Simulation summary

## CsRbNa2Ti2O6 (Amm2, no. 38), uniaxial [100] strain of +3.6%
HSE results
theoretical smallest direct gap: 5.273 eV

## Rh7Al (Fm-3m)
HSE results
bulk modulus: 273 GPa

## intermetallic AgZnGa6 (P4/mmm, no. 123)
PET-OMat-S (machine-learned potential) results
volume: 18.3 Å³ per atom

## Au2SiSe3 (Cc)
RS-DDH results
theoretical band gap: 1.87 eV

## MgZr3Pt2CuAl2 (Amm2, no. 38)
HSE results
theoretical band gap: 0.00 eV

## KNaSe (potassium sodium selenide) (P4/nmm, no. 129)
r²SCAN results
energy of formation: -1.30 eV per atom

## SnSi2Ge2 (Cm, no. 8)
HSE12s results
theoretical smallest direct gap: 0.984 eV

## intermetallic Mg7Ga (Fm-3m, no. 225)
SOGGA results
bulk modulus: 41 GPa

## Ca2O2BrCl (C2/m, no. 12)
r²SCAN+D3(BJ) results
volume: 20.4 Å³ per atom

## intermetallic HfZr3Au4Al4 (Imm2, no. 44)
MACE-MPA-0 (machine-learned potential) results
elastic Debye temperature: 295.9 K

## K4Au4Se2TeS (Imm2, no. 44)
DFT-LDA results
remark: doubtful: it relaxed to a cell whose proportions differ from the given one's by over 8%
energy of formation: -0.63 eV per atom

## Ag2InScO4 (silver indium scandium oxide) (P-3m1, no. 164)
GGA-PBEsol results
lowest optical phonon at the zone centre (negative if imaginary): 31.99 cm⁻¹
mean electronic relative permittivity: 5.879
long-wavelength refractive index (mean over directions): 2.425

## Nb2Si3C5 (P3m1)
OFR2 results
density of states within about 0.2 eV of the Fermi level: 0.379 states/eV per atom

## intermetallic MgAuZn2 (I4/mmm, no. 139)
BEEF-vdW results
lowest optical phonon at the zone centre (negative if imaginary): 88.07 cm⁻¹

## intermetallic Ir2SnPb3 (Pn-3m, no. 224), shear strain of +1.5% between the [001] and [110] directions
GGA-PBEsol results
lowest optical phonon at the zone centre (negative if imaginary): 47.66 cm⁻¹

## intermetallic Mo2RuAg (P4mm, no. 99)
r²SCAN+D3(BJ)-ATM results
theoretical band gap: 0.00 eV

## MnCuF6 (manganese copper fluoride) (R-3, no. 148)
CHGNet 0.3.0 (machine-learned potential) results
remark: not the ground state; without LO-TO splitting
top optical phonon: 497 cm⁻¹

## FrCdI2Cl (P4/mmm, no. 123)
r²SCAN results
remark: doubtful: the cell and its end members may not have kept one structure
energy of mixing from FrCdCl3 and FrCdI3 in the Pm-3m structure: 22.81 meV/atom

## CdZr2N (R-3m)
PET-OMat-S (machine-learned potential) results
lowest optical phonon at the zone centre (negative if imaginary): 84.43 cm⁻¹

## Sc2GeS4 (R-3m)
DFT-LDA results
lowest optical phonon at the zone centre (negative if imaginary): 16.36 cm⁻¹

## Na3AgAu2C6 (sodium silver gold carbide) (C2/m, no. 12)
GGA-PBEsol results
hole mass (harmonic mean over directions): 0.828 m_e
shear modulus (Hill average): 23.62 GPa
Young's modulus (Hill average): 60.82 GPa
highest zone-centre vibration of the computed cell: 1992 cm⁻¹
energy of mixing from NaAgC2 and NaAuC2 in the P4/mmm structure: -1.705 meV/atom
Poisson's ratio (Hill average): 0.287

## Ga2Se2S (Cm, no. 8)
HSE06+D3(BJ) results
theoretical smallest direct gap: 1.975 eV

## Cu3Te2 (R32)
r²SCAN results
volume: 19.9 Å³ per atom

## BeCN2 (I-4m2, no. 119), P = 2.5 GPa
GGA-PBEsol results
remark: without LO-TO splitting
top optical phonon: 2182 cm⁻¹